First-principles data

Q: What does r2SCAN + SOC give for mobile electrons in Ag$_2$MgGeO$_4$ (I$\bar{4}$, no. 82) (remark: The undoped crystal's own electrons and holes change the coefficient by 10 μV/K or more up to 10¹⁸ per cm³ at 900 K, and the second set's often at heavier doping and lower temperature too. Those values hang on the gap, and on giving electrons and holes the same relaxation time. r2SCAN usually makes a gap too narrow. HSE06 gives these bands a gap of 1.93 eV)?
A: The Seebeck coefficient at 600 K (doping 1e+18 per cm³) is -433 μV/K, the Seebeck coefficient at 600 K (doping 1e+19 per cm³) is -242 μV/K and the Seebeck coefficient at 600 K (doping 1e+20 per cm³) is -88 μV/K.

Task: estimate the HSE06 + SOC result for CdZn4Se5 (R3m).
Answer: undoped conductivity over relaxation time (900 K) 5.6e-05 ×10¹⁸ per Ω m s

Task: estimate the r2SCAN result for YMgRh (Pnma).
Answer: plasma energy 3.8 eV, root mean square Fermi speed 0.48 ×10⁶ m/s, states of both spins at Fermi level 0.50 per eV per atom, electron phonon coupling lambda 0.31, transport electron phonon coupling 0.31 and phonon energy below which half of the transport coupling lies 13 meV

Q: What does r2SCAN give for Cs$_4$KLiGa$_2$F$_{12}$ (R$\bar{3}$m, no. 166)?
A: The rms displacement along one axis at 298 K (Cs) is 0.138 Å, the rms displacement along one axis at 298 K (K) is 0.112 Å, the rms displacement along one axis at 298 K (Li) is 0.143 Å, the rms displacement along one axis at 298 K (Ga) is 0.100 Å and the rms displacement along one axis at 298 K (F) is 0.142 Å.

Task: estimate the r2SCAN result for ZrCu$_2$P$_2$ (P$\bar{3}$m1, no. 164).
Answer: percent change of axes for 1 percent of volume (a) 0.32 and percent change of axes for 1 percent of volume (c) 0.35

Q: What does r2SCAN+rVV10 give for Ca2MgSbAs (Cmc21) (at 600 K)?
A: The median free path (heat carriers) is 15 nm, the median speed (heat carriers) is 2.3 km/s and the median lifetime (heat carriers) is 5.6 ps.

Q: What does r2SCAN give for T′-neodymium cuprate?
A: The isochoric specific heat at 298 K is 0.349 J/(g K).

Task: estimate the r2SCAN+U result for CaFe$_2$Sb$_2$(PO$_4$)$_6$ (R$\bar{3}$, no. 148).
Answer: rms displacement along one axis at 0 K (Ca) 0.057 Å, rms displacement along one axis at 0 K (Fe) 0.039 Å, rms displacement along one axis at 0 K (Sb) 0.030 Å, rms displacement along one axis at 0 K (P) 0.039 Å and rms displacement along one axis at 0 K (O) 0.059 Å

Q: What does r2SCAN+U give for CuMnP$_2$O$_7$ (C2, no. 5) (remark: without LO-TO splitting)?
A: The top optical phonon is 1123 cm⁻¹.

Task: estimate the r2SCAN result for wurtzite-stannite Ag₂ZnGeS₄.
Answer: largest longitudinal e 0.31 C/m², largest longitudinal d 6.3 pC/N, largest shear d 13.8 pC/N, size of hydrostatic d 0.2 pC/N, largest longitudinal g 79.4 mV m/N and largest thickness coupling k2 1.0 %

Q: What does HSE06 give for Li$_6$ZnO$_4$ (P4$_2$/nmc, no. 137)?
A: The electronic permittivity is 2.88, the refractive index is 1.70, the birefringence is 0.035, the reflectance below the gap is 0.067 and the electronic polarisability is 8.94 Å³ per formula unit.

Q: What does r2SCAN give for PtBe$_5$ (F$\bar{4}$3m, no. 216) (at 600 K)?
A: The frequency below which heat is carried (50%) is 104 cm-1 and the frequency below which heat is carried (90%) is 535 cm-1.